Computed values

| formula | case | theory | remark | C_Q (e²qQ/h) of ¹⁷O [MHz] |
|---|---|---|---|---|
| amorphous InGaZnO4 of low density (5.53 g/cm³) | O atom (bonded to 2 In and 3 Zn; 3.39 Å from the defect) at an O vacancy holding one H (charge +1; as H on metal; the missing O was bonded to 1 In, 1 Ga and 1 Zn; nearest metals Ga at 1.7 Å, Zn at 2.0 Å, In at 2.3 Å, Ga at 2.8 Å and Ga at 3.3 Å) | HSE06 on r2SCAN geometries | such values missed their lab check; a learned potential made the glass; includes a lasting rearrangement of the glass | -1.67 |